r²SCAN+U run on tetragonal Fr3MnF6 (I4/mmm) finished: energy separation between the spin-up and spin-down valence band maxima = 2.25 eV, width of the fully spin-polarized energy window above the CBM = 2.02 eV
r²SCAN+rVV10 run on orthorhombic C6H4Cl2CoN2 (Pnma) finished: energy separation between the spin-up and spin-down valence band maxima = 0.28 eV, width of the fully spin-polarized energy window above the CBM = 0.53 eV